- clean Al(111) surface, Al atom (in CH3Al; bonded to C, and to 3 Al of the surface) of the adsorbed product of the step AlMe2* → AlMe* + Me* (earlier: AlMe3 monomer dissociates at its bond to Me), coverage 0.91 × 10¹⁴ cm⁻²: r²SCAN+rVV10 (remark: the product may have lower forms) d(Al–C) 1.95 Å, shortest bond length Al-Al (to the surface) 2.61 Å, longest bond length Al-Al (to the surface) 2.62 Å, perpendicular height above the outermost heavy atom of the adsorbate-free substrate 1.9 Å
- Cl/Si₀.₅Ge₀.₅(100)-(2×1) with two Cl per dimer, one on each atom, Al atom (in CH3AlCl; bonded to C and Cl, and to 2 Cl of the surface) of reacted AlMe2Cl (split into CH3AlCl2 (with Cl from the slab, on Cl) and CH3 (on Si)), coverage 0.82 × 10¹⁴ cm⁻²: r²SCAN+rVV10 (remark: one random arrangement of the alloy; other products may be lower) d(Al–C) 1.93 Å, d(Al–Cl) 2.12 Å, shortest Al–Cl_surf bond distance 2.17 Å, Al-Cl bond length to surface (max) 2.37 Å, perpendicular height above the outermost heavy atom of the adsorbate-free substrate 1.3 Å
- clean Ta(110) surface, Al atom (in CH3Al; bonded to C, and to 4 Ta of the surface) of the adsorbed product of the step AlMe2* → AlMe* + Me* (earlier: AlMe3 monomer dissociates at its bond to Me), coverage 0.81 × 10¹⁴ cm⁻²: r²SCAN+rVV10 (remark: the product may have lower forms) d(Al–C) 1.96 Å, shortest Al–Ta_surf bond distance 2.68 Å, Al-Ta bond length to surface (max) 3.24 Å, perpendicular height above the outermost heavy atom of the adsorbate-free substrate 2.2 Å